Simulation summary

At the PW91 level, BaCaTi2O6 [Pm] (at 8 GPa) shows an electron effective mass of 0.61 m_0.